perovskite compound NaTaO$_3$, (001)-oriented film under 0% biaxial strain, Pnma phase by r2SCAN+rVV10 (remark: not checked against measurements) → average Na bond length 2.516 Å, shortest Na bond length 2.356 Å, effective CN of Na atoms 7.7, greatest distance of any Na atom from its ideal site 0.17 Å, average Ta bond length 1.979 Å, shortest Ta bond length 1.978 Å